DFT results

Compound & Symmetry & Theory & Result \\
\hline
BaMg$_{26}$Se$_{27}$ & Fm-3m, cubic & r2SCANh & calculated band gap with SOC 2.98 eV; crystallographic density D$_x$ 4.25 g cm⁻³; energy above the convex hull of competing phases 40 meV per atom \\
Mg$_{15}$ZnSe$_8$S$_8$ & Fmm2, orthorhombic & r2SCANh & calculated band gap with SOC 3.84 eV; crystallographic density D$_x$ 2.83 g cm⁻³; energy above the convex hull of competing phases 30 meV per atom \\
Zn$_6$GeSi$_2$Se$_{12}$ & I-42m, tetragonal & DFT-HSE06 & calculated band gap with SOC 2.73 eV \\
Ag$_8$Cd$_4$TiSi$_3$S$_{16}$ & I-4m2, tetragonal & r2SCANh & calculated band gap with SOC 1.96 eV; crystallographic density D$_x$ 4.51 g cm⁻³; energy above the convex hull of competing phases 23 meV per atom \\
Ag$_{16}$Ga$_8$B$_8$Se$_{31}$S & P1, triclinic & DFT-HSE06 & calculated band gap with SOC 1.91 eV; crystallographic density D$_x$ 5.73 g cm⁻³; energy above the convex hull of competing phases 28 meV per atom \\
BaMg$_{28}$CdZn$_2$O$_{32}$ & I4/mmm, tetragonal & r2SCANh & calculated band gap with SOC 4.12 eV; crystallographic density D$_x$ 4.14 g cm⁻³; energy above the convex hull of competing phases 115 meV per atom \\
TlAg$_{15}$Ga$_{16}$Se$_{24}$S$_8$ & P1, triclinic & DFT-HSE06 & calculated band gap with SOC 1.35 eV; crystallographic density D$_x$ 5.39 g cm⁻³; energy above the convex hull of competing phases 18 meV per atom \\
Ba$_{16}$Cu$_{15}$InO$_{24}$ & Cm, monoclinic & r2SCANh & calculated band gap with SOC 1.65 eV; crystallographic density D$_x$ 5.07 g cm⁻³; energy above the convex hull of competing phases 77 meV per atom \\
Bi$_8$In$_7$AlO$_{24}$ & P1, triclinic & r2SCANh & calculated band gap with SOC 3.74 eV; crystallographic density D$_x$ 8.63 g cm⁻³; energy above the convex hull of competing phases 54 meV per atom \\
Ca$_{15}$CdGe$_{16}$O$_{48}$ & Cm, monoclinic & r2SCANh & calculated band gap with SOC 3.81 eV; crystallographic density D$_x$ 5.36 g cm⁻³; energy above the convex hull of competing phases 67 meV per atom \\
Pb$_{15}$CdZr$_{16}$O$_{48}$ & Imm2, orthorhombic & DFT-HSE06 & calculated band gap with SOC 3.74 eV; crystallographic density D$_x$ 7.81 g cm⁻³ \\
CaHg$_{16}$Be$_{15}$Te$_{32}$ & I-4, tetragonal & HSEsol & calculated band gap with SOC 1.52 eV; crystallographic density D$_x$ 6.98 g cm⁻³; energy above the convex hull of competing phases 41 meV per atom \\